First-principles data

| Compound | Symmetry | Functional | Result |
|---|---|---|---|
| Ca<sub>3</sub>MgTe<sub>4</sub> | I4/mmm, #139 | r2SCAN | bulk modulus 42 GPa |
| CaLaYO4 | Pnma | HSE06 | calculated least direct gap 4.59 eV |
| Rb<sub>3</sub>BiO | Cm, #8 | HSE06 | calculated band gap 1.2 eV |
| CaCu<sub>5</sub>Al<sub>7</sub>(110) surface | Imm2, #44 | r2SCAN | surface energy 1.4 J/m² |
| Sc3Pt7Si4 | C2/m | r2SCAN | volume 16 Å³ per atom |
| KLa<sub>4</sub>P<sub>3</sub>Te<sub>2</sub>(0001) surface | R-3m, #166 | r2SCAN | surface energy 0.5 J/m² |
| ZrGa<sub>2</sub>Al | P4/mmm, #123 | r2SCAN | bulk modulus 105 GPa |
| ThNiRhGa<sub>2</sub> | P4/nmm, #129 | r2SCAN | shear modulus 47 GPa; Young's modulus 127 GPa |
| Gd<sub>4</sub>Cu<sub>2</sub>O | I4/mmm, #139 | r2SCAN | formation energy -0.9 eV per atom |
| Cs2 S4 Ti1 Zn1 | Fddd | r2SCAN | magnetic moment 0.0 μB per atom |
| Mn4VN5 | P4/nmm | HSE06 | calculated band gap 0.0 eV |
| Ba<sub>5</sub>Au<sub>6</sub> | Cmmm, #65 | r2SCAN | magnetic moment 0.0 μB per atom |
| AgTe(001) surface | Pmmn, #59 | r2SCAN+D4 | surface energy 0.2 J/m² |
| Sc<sub>4</sub>Hf<sub>3</sub>ZrFe<sub>16</sub>(131) surface | Cmm2, #35 | r2SCAN | surface energy 2.4 J/m² |
| PbBAsO<sub>5</sub> | P3<sub>1</sub>, #144 | r2SCAN | bulk modulus 91 GPa |
| Ni<sub>5</sub>SiO<sub>7</sub> | R3m, #160 | r2SCAN+U | calculated band gap 2.9 eV |